Computed values

monoclinic MgZnCdSe3 (P21) by DFT (PBEsol) → E_form -0.8 eV per atom
tetragonal Sr3In (P4/mmm) by HSE06 hybrid DFT (remark: doubtful: it includes the strain energy of another functional's geometry) → E_form -0.2 eV per atom